Calculated properties

interstitial H in amorphous In-Sn oxide (In:Sn = 5:1) was studied in HSE06 (relaxed in HSE06) (remark: a learned potential made the glass; not checked against measurements; the RPA puts such levels lower in energy), where its s.d. across samples of the charge transition level (CTL) for +1/-1 (each charge at its own lowest-energy site, hydride-only data for charge -1) equals 0.12 eV.

H_i in a-In-W-O (In:W = 14:1) was studied in HISS (remark: a learned potential made the glass; not checked against measurements; single trapped electrons weren't searched, and may be lower in hybrids), where its s.d. across samples of the charge transition level (CTL) for +1/-1 (each charge at its own lowest-energy site, hydride-only data for charge -1) equals 0.21 eV.

Within HSE06 (relaxed in HSE06), H at an interstitial site of a-InGaSnZnO (In:Ga:Sn:Zn = 2:1:1:2) (remark: a learned potential made the glass; not checked against measurements; the RPA puts such levels lower in energy) is found to have a s.d. across samples of the charge transition level (CTL) for +1/-1 (each charge at its own lowest-energy site, hydride-only data for charge -1) of 0.18 eV.

H_i in a-In-Hf-O (In:Hf = 5:1) was studied in DFT (r2SCAN) (remark: a learned potential made the glass; not checked against measurements; the RPA puts such levels lower in energy; some of its traps are shallow in r2SCAN, and may ionise in a larger cell), where its σ[ε(+1/-1)] over samples, each charge at its lowest-energy site equals 0.25 eV.